DFT results

Crystal; System; Theory; Remark; Minimum pseudocubic lattice parameter [Å]; Intermediate edge length of the pseudocubic cell [Å]; Longest pseudocubic lattice parameter [Å]
strontium and tantalum co-doped ZrO2, antipolar orthorhombic phase (Pbca), at 3.12% and 6.25% of cation sites, respectively; 0 GPa, Zr29Ta2SrO64 quasirandom supercell, single configuration; r2SCAN+rVV10; not checked against measurements; 5.038; 5.092; 5.263